According to r²SCAN, cleavage through a sheet of interstitial H in the (10-10) plane of Si3N4 [P63/m] (β-Si3N4-type structure, 4.53 H per nm² or 1 per primitive cell of the plane, neutral cell, cut between atomic planes 1.24 Å apart, with Si outermost on both sides) has a rigid-body separation energy E_sep at a crack opening of 0.25 Å of 0.713 J/m2, a rigid-body separation energy E_sep at a crack opening of 0.4 Å of 1.451 J/m2, a rigid-body separation energy E_sep at a crack opening of 0.45 Å of 1.705 J/m2, a rigid-body separation energy E_sep at a crack opening of 0.65 Å of 2.669 J/m2, a rigid-body separation energy E_sep at a crack opening of 0.9 Å of 3.645 J/m2 and a rigid-body separation energy E_sep at a crack opening of 1.4 Å of 4.704 J/m2.
At the r²SCAN on HSE06 geometries level, the (F_O–N_O) defect complex in zinc oxide (charge +1, spin 1/2, about Cs symmetry, nucleus: O with 4 Zn at 1.97 to 1.99 Å, 3.16 Å from the atom with the most spin, mean of 2 alike) (remark: in a test radical the isotropic part was over 25% off the all-electron value) shows a ¹⁷O isotropic hyperfine coupling constant of -13.4 MHz and an anisotropic part b of the ¹⁷O hyperfine interaction (A∥ = a_iso + 2b) of -9.36 MHz.
According to optB88-vdW on rev-vdW-DF2 geometries, an ordered monolayer of the alcohol C4H10O (R-OH → RO* + ½ H2, R = butyl) on bare Ru(0001) (4.54 molecules per nm², 2 per cell) (remark: not checked against measurements; noisy by about 0.05 eV) has a Φ_bare of 5.32 eV.
At the ωB97M-V//r²SCAN+rVV10 level, CF2 on aminated m-HfO2(001) (3.8 bridging NH2 and 3.8 bridging OH per nm²) (coverage 0.95 per nm², reacted: CHF2 (with H from the surface, on N)) (remark: not checked against measurements; the surface is metastable, as it has a lower form; other products may be lower) shows a ΔE_ads, reactive, from the gas phase (exothermic < 0) of -2.69 eV.
According to HSE06-D3(BJ) on r²SCAN+rVV10 geometries, a bilayer of WSSe (S-W-Se from the bottom) in AbA BcB stacking (stacking sequence read from the bottom up, capital letters denote anions) (remark: not checked against measurements) has a ΔV (top vacuum − bottom vacuum) of 1393.6 mV.
According to r²SCAN, an In atom (bonded to 6 O; 3.08 Å from the defect) at interstitial H (charge -1; as H on metal; nearest metals In at 2.0 Å, In at 2.1 Å, Zn at 2.4 Å, Zn at 2.6 Å and Zn at 2.7 Å) in amorphous In-Zn oxide (In:Zn = 1:3) (remark: such values missed their lab check, which had only other elements; a learned potential made the glass; usually not the lowest form at this charge) has a ¹¹⁵In NQCC (C_Q) of -69 MHz and an electric-field-gradient (EFG) asymmetry η of 0.70.
According to ωB97M-V/C-PCM//B3LYP-D4 with no outer waters and a literature proton hydration energy, [Zn(NH2OH)(H2O)5]²⁺(aq) ⇌ [Zn(NH2OH)(OH)(H2O)4]⁺(aq) + H⁺(aq) (ligand, in any protonation state: hydroxylamine) (remark: the same calculation in ωB97M-V/SMD missed its lab check; a structure keeps a stray imaginary mode) has a pKa (25 °C) of 3.8.
According to r²SCAN-D4//ωB97X-D3(BJ), the gas-phase dissociation VCl3(NMe2) → VCl2(NMe2) + Cl (remark: not checked against measurements) has an energy required to break the bond at T = 0 K of 3.81 eV.
According to r²SCAN on r²SCAN+rVV10 geometries, a surface O atom (bonded to Zn and Ga, and to B of the adsorbate; 0.5 Å below the adsorbate-free surface's top heavy atom) beside intact adsorbed BF3 on amorphous InGaZnO4 bearing 6.9 OH groups per square nanometer (θ = 0.86 nm⁻²) (remark: one small patch, and a learned potential made the glass; the surface is metastable, as it has a lower form; partly dissociated, with a bond stretched by over 18%; a bond of the surface opens) has a net Bader charge of the oxygen atom in the ground state of -1.44 e and a Bader charge on O in the core-hole state, including the charge of the hole of -0.85 e.
At the HSE06-D3//r²SCAN+rVV10 level, HBr adsorbed on GaN(0001), with OH on three in four of the top Ga atoms and H2O on the rest (coverage 0.95 per nm², reacted: split into Br (unbound) and H (on O), 1 Br-H bond opened) (remark: not checked against measurements; the slab has an unscreened polarization field; the surface is metastable, as it has a lower form; other products may be lower) shows a ΔE_ads, reactive, from the gas phase (exothermic < 0) of -1.16 eV.
At the LC-ωPBE-D3(BJ)/SMD//B3LYP-D4 level, the aqueous cleavage of the Si-C bond of Si(OH)3-CH=CH2 (a cluster model of a low-k film, as made or after a plasma) by OH⁻ (3 added explicit waters, c(etchant) = 1 mol/L, along the associative path) (remark: this method missed its lab check; B3LYP-D4 and ωB97M-V disagree, so the saddle may be misplaced) shows a Gibbs free energy of activation ΔG‡ at 25 °C for the greatest climb from the reactants or any previously reached minimum of 119.6 kJ/mol and a log10 of the per-bond transition state theory rate in s⁻¹ at 25 °C in 1 M etchant of -8.2.
According to LDA on PBEsol geometries, randomly placed Cl atoms on Ir sites in IrAl [Pm-3m] (2.8 per 100 lattice sites, or 6% of the Ir sites) (remark: many defects may have changed form on relaxing) has a Fermi-level DOS per atom of 0.18 states/(eV atom).